Calculated properties

Si at the [001] Σ13 (320) symmetric tilt grain boundary in fcc Cu, most favorable interstitial site, 1 solute per 0.69 nm² of boundary by r2SCAN (remark: this method missed its lab check) => segregation energy from substitutional solution in bulk copper (negative when the solute is bound) -0.01 eV